DFT results

TaNb₂P₃ (#8), Cm chemical order, 50% hetero-pairs | PET-OMat-S (machine-learned potential) | energy difference ΔE with respect to the Cm arrangement having 25% dissimilar-atom pairs 0.675 meV atom⁻¹
Nb₃AsP₂ (#8), Cm chemical order, 50% hetero-pairs | TPSS (remark: doubtful: it includes the strain energy of another functional's geometry) | energy difference ΔE with respect to the Cm arrangement having 25% dissimilar-atom pairs 3.122 meV atom⁻¹